Simulation summary

| crystal | space group | functional | result |
|---|---|---|---|
| LaNiPt4 | P-6m2, no. 187 | DFT (r2SCAN) | density 15.17 g/cm³; energy above competing phases 22 meV/atom; cohesive energy 5.97 eV/atom; states at Fermi level 0.69 per eV per atom |
| Ba2Ge | Pnma | r²SCAN+rVV10 | density-of-states mass of the electrons 0.323 mₑ; electron mass in the lightest direction 0.216 mₑ; electron mass in the heaviest direction 0.754 mₑ; electrons' distance to the next band at their edge 0.74 eV; density-of-states mass of the holes 0.679 mₑ; hole mass in the lightest direction 0.21 mₑ |